SrAu₅ (P6/mmm) by DFT-PBEsol (remark: doubtful) => density of states within about 0.2 eV of the Fermi level 0.398 states/eV per atom
MoP (P-6m2), +3.6% biaxial strain in the (0001) plane, other dimensions held by DFT-PBEsol => density of states within about 0.2 eV of the Fermi level 0.477 states/eV per atom, mean Fermi velocity 5.318 10⁵ m/s, energy relative to the unstrained cell 51.97 meV/atom, mean in-plane stress, positive in tension 15.20 GPa